Calculations on Sc on Al's site at the antiphase boundary on (111) in Al3Sc (space group Pm-3m) (with a shift of 1/2[1-10]) with r²SCAN (VASP) yield a magnetic moment of Sc (far from the fault) of 0.14 μB.
With PBE0-D3(BJ), we obtain for the gas-phase reaction Pb(OH)3 → Pb(OH)2 + OH a Pb-O distance to the leaving ligand in the reactant of 2.096 Å, a total Wiberg-Mayer bond order to the leaving ligand of 0.76, a relaxed force constant of the bond that breaks of 187 N/m, a Bader charge on the leaving ligand in the reactant of -0.52 e and an electronic dissociation energy to unrelaxed fragments of 124 kJ/mol.
With RPBE//rev-vdW-DF2, we obtain for the reaction Ru(CH2CHCH2)2(cod)* + H* → Ru(CH2CHCH2)(cod)* + CH3CHCH2* on Ru(0001) (cod: 1,5-cyclooctadiene) (remark: this method puts whole depositions too far uphill) a reaction energy (each species adsorbed separately) of -1.20 eV.
With ωB97M-V//r²SCAN+rVV10, we obtain for SiH₄ on fluorinated wurtzite ZnO(10-10) with 11.9 F/nm² (coverage 0.75 per nm², intact) (remark: not checked against measurements; the surface is metastable, as it has a lower form) an adsorption energy (negative if bound) of -0.33 eV.
With r²SCAN+rVV10, we obtain for tricarbonyl(trimethylenemethane)ruthenium adsorbed on a full inhibitor layer of bis(dimethylamino)dimethylsilane (bound by SiMe2(NMe2)2 + H* → SiC4H12N* + C2H7N; 1.8 per nm²), less one molecule per cell, on a-Al₂O₃ with an OH site density of 7.2 sites/nm² (1.11 nm² cell) (remark: one patch of a glass that a learned potential made; the slab has a lower form) a shortest distance from the molecule's O to the surface's Al of 2.43 Å, a height of the precursor's Ru above the undisturbed layer's top heavy atom of -0.4 Å and a net Bader charge of the adsorbed molecule of 0.01 e.
With r²SCAN+rVV10, we obtain for a slab model of the tetragonal Hf₀.₅Zr₀.₅O₂ (110) surface (P42/nmc, free-standing, 2 cation layers) (indexed on a 3.6 × 3.6 × 5.2 Å cell, Hf and Zr in alternate planes, in-plane lattice relaxed, with areas as cut, bare, held to its symmetry) (remark: not checked against measurements; the film left that phase as it relaxed, and what it became depends on the search) a mean bond length of O bound to 2 cations (at the surface) of 2.05 Å and a mean Bader charge of O bound to 2 cations (at the surface) of -1.25 e.
Calculations on the Σ37 (610)[001] symmetric tilt grain boundary in diamond-cubic Ge with DFT (r2SCAN) (remark: not checked against measurements; may depend on the cell's size) yield a grain boundary energy of 0.606 J/m² and an excess volume per area of 0.20 Å.
With r²SCAN+rVV10, we obtain for a free-standing (110)-cut membrane of rutile-structured TiO₂ (P42/mnm) comprising 4 cationic layers (2×1 cell, with 2 × (O added as a peroxide) on each face per 38 Å² cell) (remark: not checked against measurements) a change from the bulk in the spacing between cation layers 1 and 2 (counted from the surface, mean of both faces) of -0.2 % and a change from the bulk in the spacing between cation layers 2 and 3 (counted from the surface, mean of both faces) of 1.4 %.
Calculations on W on In's site next to a vacancy of In in bixbyite In2O3 (space group Ia-3) (charge 0, on the In site with 6 O at 2.18 Å and the In site with 6 O at 2.13 to 2.23 Å, atom: O with 1 W at 1.81 Å and 2 In at 2.25 to 2.48 Å, 1.8 Å from the defect) with DFT (r2SCAN) yield a Bader charge of O (ground state) of -1.08 e and a change in the Bader charge of O (from the perfect crystal) of 0.21 e.
With scalar-relativistic Hartree-Fock, we obtain for the hydrogen–osmium neutral-atom pair in isolation (lowest electronic state found, relative to the separate atoms) (remark: not checked against measurements; lacks spin-orbit coupling, which matters here) an interaction energy (1 Å apart) of 7.894 eV, an interaction energy (1.1 Å apart) of 3.961 eV, an interaction energy (1.2 Å apart) of 1.553 eV and an interaction energy (1.3 Å apart) of 0.123 eV.
With PBEsol (partly with r²SCAN force constants) + T-matrix and Boltzmann transport, we obtain for a Zr atom occupying an Al lattice site (ZrAl) in cubic aluminium phosphide (charge +1, no free-carrier scattering, 1e20 defects/cm³) (remark: the same calculation in r2SCAN missed its lab check on dopants that give free carriers; from a small supercell, whose images affect the defect strongly) a mean phonon-defect scattering rate from the mass change alone (1 THz) of 0.29 ns⁻¹, a mean phonon-defect scattering rate from the mass change alone (1.5 THz) of 2.2 ns⁻¹, a mean phonon-defect scattering rate from the mass change alone (2 THz) of 14 ns⁻¹, a mean phonon-defect scattering rate from the mass change alone (3 THz) of 120 ns⁻¹, a mean phonon-defect scattering rate from the mass change alone (4 THz) of 47 ns⁻¹ and a mean phonon-defect scattering rate from the mass change alone (6 THz) of 34 ns⁻¹.
With r²SCAN+rVV10//rev-vdW-DF2, we obtain for Rh(C₂H₄)₂* dissociation into Rh(C₂H₄)* and C₂H₄* on Rh(111) (remark: this method puts whole depositions too far uphill; the slab's lower magnetic state isn't used) a reaction energy (each species adsorbed separately) of -0.08 eV.
With r²SCAN on HSE06 geometries, we obtain for the complex formed by substitutional Zn and a single vacancy (ZnSi–VSi) in diamond cubic elemental silicon (space group Fd-3m) (charge -2, spin 1, about C3v symmetry, nucleus: Si with 4 Si at 2.36 to 2.37 Å, 3.99 Å from the atom with the most spin, mean of 3 alike) (remark: the isotropic part lacks core polarization) an isotropic ²⁹Si hyperfine coupling a of -11.6 MHz and an axial ²⁹Si hyperfine coupling b (A∥ = a + 2b) of -1.53 MHz.
Calculations on NiSi growth by thermal ALD (Ni(C5H5)(NO) → SiH₄) on NiSi(111) with Ni/Si termination (doses: 10 Pa for 2 s then 100 Pa for 10 s, with 5 s purges) with a mean-field microkinetic model on r²SCAN+rVV10//rev-vdW-DF2 (worse than guessing on published processes) (remark: this model missed its lab check; the model has no sink for the precursor's carbon, so any that stays limits growth; saturation is unsure, as dense layers rebuild the surface; no growth of NiSi, with solid SiC favoured; that may be false, as this functional puts deposition too far uphill; not yet steady) yield a net Ni growth per cycle (400 °C) of 0.00 atoms/nm² and a net Si growth per cycle (400 °C) of 0.00 atoms/nm².
Calculations on F_O in amorphous In-Ga-Zn-O (In:Ga:Zn = 2:1:1) (at an O site originally bonded to In at 2.10 Å, In at 2.17 Å, In at 2.19 Å, In at 2.38 Å) with HISS (remark: a learned potential made the glass; not checked against measurements; one site in one model) yield a reaction energy of filling the O vacancy (negative if favourable) (from ½F2, charge 0 when empty and +1 when filled, Fermi level at the conduction band minimum) of -4.32 eV and a reaction energy of filling the O vacancy (negative if favourable) (from ½F2, charge +2 when empty and +1 when filled, Fermi level at the conduction band minimum) of -5.93 eV.
Calculations on the Si–O bond-breaking reaction between HF and the borosilicate glass model anion SiF₃-OB(OH)₃⁻ under aqueous conditions (3 further explicit waters, etchant at 1 mol/L, associative path) with ωB97M-V/SMD//B3LYP-D4 (remark: this method missed its lab check; the change with temperature is unreliable) yield a Gibbs energy barrier at 80 °C (largest rise from the reactants or any minimum reached first) of 29.0 kJ/mol and a log10 of the Eyring rate per bond in s⁻¹ (80 °C, 1 mol/L of etchant) of 8.6.
Calculations on tetragonal (P42/nmc) HfO₂:Y with Y at a cation-site fraction of 6.25% and compensating V_O at an O-site fraction of 1.56% (clamped to the polar phase's (001) plane at +3% biaxial strain, in its own lowest orientation, one quasi-random Hf30Y2O63 cell) with DFT-PBEsol (remark: not checked against measurements; the tetragonal cell is distorted, and is tetragonal only on average) yield a theoretical band gap (counting any defect levels) of 4.50 eV.
With r²SCAN+rVV10, we obtain for the ligand transfer F* + NbCl5 → Cl* + NbFCl4, which hands Cl to a top Ga atom (originally bonded to 3 F and 2 O) on surface-fluorinated β-Ga₂O₃(010), 11.6 F nm⁻² (1.37 nm² cell) (remark: the surface is metastable, as it has a lower form) a Cl-Ga distance at the transition state (a bond that the reaction forms) of 2.22 Å, a Nb-F distance at the transition state (a bond that the reaction forms) of 1.98 Å, a Nb-Cl distance at the transition state (a bond that the reaction breaks) of 3.43 Å, a F-Ga distance at the transition state (a bond that the reaction breaks) of 2.00 Å and a lower bound on the transition state's imaginary frequency of 57 cm-1.
With r²SCAN+rVV10, we obtain for a single Cu adatom on monolayer MoS2 under 1.5% of biaxial tension (remark: this method missed its lab check on barriers) a hopping diffusion barrier in the easiest direction of 0.363 eV.
With B2GP-PLYP-D3(BJ)//ωB97X-D3(BJ), we obtain for the gas-phase ion-pair formation e⁻ + CuCp(CNMe) → Cu(CNMe)⁺ + Cp⁻ + e⁻ (CNMe: methyl isocyanide) (remark: not checked against measurements) a thermochemical threshold energy at 0 K of 7.55 eV.
With LAK on r²SCAN geometries, we obtain for SiGe (F-43m) with a substitutional bismuth concentration of 1.5×10²¹ cm⁻³ (6.25% of the germanium sublattice) (ordered alloy, periodic array of neutral dopants, at the undoped r2SCAN lattice, no spin-orbit coupling) (remark: the same calculation in HSE06 missed its lab check) a theoretical change in the band gap (undoped host with as many electrons in jellium) of -0.008 eV.
With hybrid DFT (HSE06), we obtain for the complex formed by a Sn atom occupying a Si lattice site and an O monovacancy (SnSi–VO) in quartz (silicon dioxide) (space group P3₂21) (charge +1, spin 1/2, about C1 symmetry, nucleus: Si with 4 O at 1.60 to 1.62 Å, 3.31 Å from the atom with the most spin) (remark: this charge is never the stable one; the isotropic part lacks core polarization) an isotropic ²⁹Si hyperfine coupling a of -22.9 MHz and an axial ²⁹Si hyperfine coupling b (A∥ = a + 2b) of -2.06 MHz.
With scalar-relativistic r²SCAN, we obtain for the helium–arsenic neutral-atom pair in isolation (lowest electronic state found, head-on collision, by centre-of-mass energy) (remark: not checked against measurements) a distance of closest approach (at 1 eV) of 1.998 Å, a distance of closest approach (at 3 eV) of 1.469 Å, a distance of closest approach (at 10 eV) of 1.069 Å, a distance of closest approach (at 30 eV) of 0.827 Å, a distance of closest approach (at 100 eV) of 0.589 Å and a distance of closest approach (at 300 eV) of 0.3882 Å.
Calculations on the gas-phase reaction SiBr2 → SiBr + Br with rev-vdW-DF2//PBE0-D3(BJ) yield a reaction enthalpy at 298 K of 363.3 kJ/mol.
With scalar-relativistic ωB97M-V, we obtain for the rubidium–gold neutral-atom pair in isolation (lowest electronic state found, relative to the separate atoms) (remark: not checked against measurements) an interaction energy (0.35 Å apart) of 9940.4 eV, an interaction energy (0.4 Å apart) of 6857.3 eV, an interaction energy (0.45 Å apart) of 4827.7 eV, an interaction energy (0.5 Å apart) of 3428.7 eV, an interaction energy (0.6 Å apart) of 1839.0 eV and an interaction energy (0.7 Å apart) of 1069.5 eV.
Calculations on an unsupported 3.03-nm-thick nanosheet with (110) faces, made of copper (space group Fm-3m) (24 atomic layers) with RPBE on rescaled r²SCAN geometries (remark: this method missed its lab check on elements' work functions) yield a work function of 4.19 eV.
Calculations on perovskite-phase SrTiO₃ with Ba occupying 4 of the Sr sites in 8 formula units (one quasi-random cell, (110) film at +2% biaxial strain, space group Cc) with r²SCAN+rVV10 (remark: not checked against measurements; for one orientation of the dopants) yield a largest displacement of O from its ideal site of 0.08 Å.
With r²SCAN with HSE06 band edges, we obtain for a Ba atom occupying a C lattice site (BaC) in zincblende carborundum a transition level above valence band (+2/+1) of 1.71 eV and a transition level below conduction band (+2/+1) of 0.52 eV.
With r²SCAN+rVV10, we obtain for Fe5 cluster adsorbed on clean TiN(100) (lowest flat-lying form) a shortest Fe-Fe distance within the cluster of 2.38 Å, a shortest distance to a surface N atom of 1.87 Å, a net Bader charge on the cluster of 0.30 e, a net Hirshfeld spin moment on the cluster of 15.9 μB and an adhesion energy against the free cluster frozen in this shape (positive if bound) of 8.82 eV.
Calculations on an O atom (bonded to 1 In and 3 Zn; 3.63 Å from the defect) at interstitial H (charge +1; as a hydroxyl; nearest metals Ga at 2.4 Å, In at 2.5 Å, In at 2.7 Å, In at 2.9 Å and In at 3.0 Å) in amorphous InGaZnO₄ with DFT (r2SCAN) (remark: such values missed their lab check; a learned potential made the glass; the sign means little, as η is near 1) yield a quadrupole coupling C_Q of ¹⁷O of -2.43 MHz and a field-gradient asymmetry η of 0.95.
Calculations on the etch reaction LaCl3(s) + 2 NH3(g) → LaCl3(NH3)2(g) of bulk LaCl₃ crystal (space group P63/m) with RPBE//r²SCAN+rVV10 (remark: only r2SCAN+rVV10 has a lab check's verdict) yield an overall reaction energy per atom removed of -0.25 eV.
Calculations on the gas-phase bond fission of CaBr₂ yielding CaBr + Br with PBE0-D3(BJ)//ωB97X-D3(BJ) (remark: not checked against measurements) yield a bond dissociation energy at 0 K of 4.29 eV.